Computed values

We ran r2SCAN+rVV10 on amorphous C38H33Si29 (2.379 g/cm3) (remark: a learned potential made the glass) and found that its pressure is 1.7 GPa.
We ran r2SCAN+rVV10 on amorphous Al2O3-ZrO2 (molar ratio 65.3:34.7) (remark: a learned potential made the glass; this method failed its lab check; its conductivities tend to be low) and found that its Allen-Feldman thermal conductivity (100 K) is 0.512 W/(m K), its Allen-Feldman thermal conductivity (150 K) is 0.801 W/(m K), its Allen-Feldman thermal conductivity (200 K) is 1.03 W/(m K), its Allen-Feldman thermal conductivity (250 K) is 1.19 W/(m K), its Allen-Feldman thermal conductivity (400 K) is 1.47 W/(m K) and its Allen-Feldman thermal conductivity (500 K) is 1.56 W/(m K).